crystal	space group	system	theory	¹¹⁵In nuclear quadrupole coupling constant [MHz]	spin density integrated over the atom's Voronoi cell [electrons]
bixbyite diindium trioxide	Ia-3	gallium-nitrogen pair (Ga_{In}–N_{O}), charge 0, spin 1/2, on the In site with 6 O at a mean 2.19 Å, about C1 symmetry, nucleus: In with 5 O at 2.10 to 2.22 Å and 1 N at 2.49 Å, 2.49 Å from the atom with the most spin	r2SCAN on HSE06 geometries	-121	0.011